Simulation summary

According to PBEsol on HSE06 bands with spin–orbit coupling, Pt2Ti2GeSi (R3m, no. 160) (under uniaxial strain of -0.75% in the [0001] direction) has an electron mobility at 300 K (mean over directions) of 92.48 cm²/(V s), an electron mobility at 300 K (along the stress) of 91.00 cm²/(V s), an electron mobility at 300 K (across the stress, on average) of 93.21 cm²/(V s), a hole mobility at 300 K (mean over directions) of 87.42 cm²/(V s), a hole mobility at 300 K (along the stress) of 130.3 cm²/(V s) and a hole mobility at 300 K (across the stress, on average) of 65.96 cm²/(V s).
According to PBEsol on HSE06 bands with spin–orbit coupling, zinc-blende ZnS (F-43m) has an electron mobility at 300 K (mean over directions) of 440.2 cm²/(V s), an electron mobility at 300 K (in the strained plane, on average) of 440.2 cm²/(V s), an electron mobility at 300 K (normal to the strained plane) of 440.2 cm²/(V s), a hole mobility at 300 K (mean over directions) of 43.93 cm²/(V s), a hole mobility at 300 K (in the strained plane, on average) of 43.93 cm²/(V s) and a hole mobility at 300 K (normal to the strained plane) of 43.93 cm²/(V s). Experiment gives ZnS (F-43m) an electron mobility of 0.014 m²/(V s), or 140 cm²/(V s) (zincblende, 293 K) and a hole mobility of 0.001 m²/(V s) (cubic, 298 K).
According to PBEsol on HSE06 bands with spin–orbit coupling, SnSi2 (I-4m2, no. 119) (+2% (001) biaxial strain) (remark: doubtful) has an electron mobility at 300 K (mean over directions) of 723.9 cm²/(V s), an electron mobility at 300 K (in the strained plane, on average) of 1017 cm²/(V s) and an electron mobility at 300 K (normal to the strained plane) of 137.2 cm²/(V s).
At the PBEsol on HSE06 bands with spin–orbit coupling level, Sc2InGaN4 (Amm2) (-3.6% uniaxial strain along [100]) shows an electron mobility at 300 K (mean over directions) of 638.6 cm²/(V s), an electron mobility at 300 K (along the stress) of 558.8 cm²/(V s), an electron mobility at 300 K (across the stress, on average) of 678.5 cm²/(V s), a hole mobility at 300 K (mean over directions) of 60.00 cm²/(V s), a hole mobility at 300 K (along the stress) of 93.68 cm²/(V s) and a hole mobility at 300 K (across the stress, on average) of 43.16 cm²/(V s).
At the PBEsol on HSE06 bands with spin–orbit coupling level, beta-BeO (-1.2% (001) biaxial strain) shows an electron mobility at 300 K (mean over directions) of 439.3 cm²/(V s), an electron mobility at 300 K (in the strained plane, on average) of 407.2 cm²/(V s) and an electron mobility at 300 K (normal to the strained plane) of 503.6 cm²/(V s).
According to PBEsol on HSE06 bands with spin–orbit coupling, AlB3N4 (P-43m, no. 215) has an electron mobility at 300 K (mean over directions) of 761.8 cm²/(V s), an electron mobility at 300 K (along the stress) of 761.8 cm²/(V s), an electron mobility at 300 K (across the stress, on average) of 761.8 cm²/(V s), a hole mobility at 300 K (mean over directions) of 147.1 cm²/(V s), a hole mobility at 300 K (along the stress) of 147.1 cm²/(V s) and a hole mobility at 300 K (across the stress, on average) of 147.1 cm²/(V s).
At the PBEsol on HSE06 bands with spin–orbit coupling level, AlBNAs (R3m) (-3% biaxial strain in the (11-20) plane) shows an electron mobility at 300 K (mean over directions) of 451.9 cm²/(V s), an electron mobility at 300 K (in the strained plane, on average) of 414.5 cm²/(V s) and an electron mobility at 300 K (normal to the strained plane) of 526.6 cm²/(V s).
At the PBEsol on HSE06 bands with spin–orbit coupling level, orthorhombic SiS2 shows an electron mobility at 300 K (mean over directions) of 80.47 cm²/(V s) and a hole mobility at 300 K (mean over directions) of 26.58 cm²/(V s).
At the PBEsol on HSE06 bands with spin–orbit coupling level, PdCa2Se (R-3m, no. 166) shows an electron mobility at 300 K (mean over directions) of 809.6 cm²/(V s), an electron mobility at 300 K (in the basal plane) of 1044 cm²/(V s) and an electron mobility at 300 K (along c) of 340.4 cm²/(V s).
According to PBEsol on HSE06 bands with spin–orbit coupling, Sc2S2Se (Immm, no. 71) (under uniaxial strain of +1% in the [001] direction) has an electron mobility at 300 K (mean over directions) of 77.95 cm²/(V s), an electron mobility at 300 K (along the stress) of 61.15 cm²/(V s), an electron mobility at 300 K (across the stress, on average) of 86.36 cm²/(V s), a hole mobility at 300 K (mean over directions) of 124.1 cm²/(V s), a hole mobility at 300 K (along the stress) of 88.43 cm²/(V s) and a hole mobility at 300 K (across the stress, on average) of 141.9 cm²/(V s).
According to PBEsol on HSE06 bands with spin–orbit coupling, IrTaGe (F-43m, no. 216) has an electron mobility at 300 K (mean over directions) of 528.3 cm²/(V s), an electron mobility at 300 K (in the strained plane, on average) of 528.3 cm²/(V s), an electron mobility at 300 K (normal to the strained plane) of 528.3 cm²/(V s), a hole mobility at 300 K (mean over directions) of 108.4 cm²/(V s), a hole mobility at 300 K (in the strained plane, on average) of 108.4 cm²/(V s) and a hole mobility at 300 K (normal to the strained plane) of 108.4 cm²/(V s).
According to PBEsol on HSE06 bands with spin–orbit coupling, hawleyite (CdS) (under uniaxial strain of +0.75% in the [111] direction) has an electron mobility at 300 K (mean over directions) of 412.7 cm²/(V s), an electron mobility at 300 K (along the stress) of 420.5 cm²/(V s), an electron mobility at 300 K (across the stress, on average) of 408.8 cm²/(V s), a hole mobility at 300 K (mean over directions) of 30.18 cm²/(V s), a hole mobility at 300 K (along the stress) of 21.04 cm²/(V s) and a hole mobility at 300 K (across the stress, on average) of 34.76 cm²/(V s). Experimentally, unstrained CdS (P63mc) has a hole mobility of 0.005 m²/(V s) (300 K, pure). Experimentally, unstrained CdS (sphalerite, F-43m) has an electron mobility of 20 cm²/(V s).
According to PBEsol on HSE06 bands with spin–orbit coupling, NaGeN (P63mc) has an electron mobility at 300 K (mean over directions) of 100.3 cm²/(V s), an electron mobility at 300 K (in the basal plane) of 113.9 cm²/(V s), an electron mobility at 300 K (along c) of 73.22 cm²/(V s), a hole mobility at 300 K (mean over directions) of 10.20 cm²/(V s), a hole mobility at 300 K (in the basal plane) of 3.677 cm²/(V s) and a hole mobility at 300 K (along c) of 23.25 cm²/(V s).
According to PBEsol on HSE06 bands with spin–orbit coupling, GeC (P-6m2, no. 187) (-2% (0001) biaxial strain) has an electron mobility at 300 K (mean over directions) of 885.3 cm²/(V s), an electron mobility at 300 K (in the strained plane, on average) of 787.0 cm²/(V s), an electron mobility at 300 K (normal to the strained plane) of 1082 cm²/(V s), a hole mobility at 300 K (mean over directions) of 249.9 cm²/(V s), a hole mobility at 300 K (in the strained plane, on average) of 372.1 cm²/(V s) and a hole mobility at 300 K (normal to the strained plane) of 5.545 cm²/(V s).
According to PBEsol on HSE06 bands with spin–orbit coupling, SiGe (Imm2, no. 44) (-1.6% (001) biaxial strain) (remark: doubtful) has an electron mobility at 300 K (mean over directions) of 5604 cm²/(V s), an electron mobility at 300 K (in the strained plane, on average) of 4866 cm²/(V s) and an electron mobility at 300 K (normal to the strained plane) of 7079 cm²/(V s).
According to PBEsol on HSE06 bands with spin–orbit coupling, ZrGeO4 (Cmmm, no. 65) (-1.5% (010) biaxial strain) has an electron mobility at 300 K (mean over directions) of 158.0 cm²/(V s), an electron mobility at 300 K (in the strained plane, on average) of 190.3 cm²/(V s) and an electron mobility at 300 K (normal to the strained plane) of 93.40 cm²/(V s).